Calculated properties

Formula, System, Method, Remark, "Log10 of the net rate per site in s⁻¹, ignoring competing reactions (150 °C)", "Log10 of the net rate per site in s⁻¹, ignoring competing reactions (250 °C)", "Log10 of the net rate per site in s⁻¹, ignoring competing reactions (350 °C)"
amorphous SiO2 with 4.1 OH/nm², "reaction O-[C3H9Si]* + Co(iPr-amd)2 → O-Co(iPr-amd)* + [C3H9Si]iPr-amd (Co(iPr-amd)2 = bis(N,N'-diisopropylacetamidinato)cobalt) at a full inhibitor layer of (dimethylamino)trimethylsilane (bound by SiMe3(NMe2) + H* → SiC3H9* + C2H7N; 2.8 per nm²), 1.45 nm² surface unit cell, gas-phase pressure of 10 Pa", transition-state theory on optB88-vdW//r2SCAN+rVV10, "not checked against measurements; a higher saddle may lie on the way; from a constrained structure, not a true saddle; its electronic state is in doubt; one patch of a glass that a learned potential made; the slab has a lower form; with estimated vibrations", -30.5, -26.2, -23.2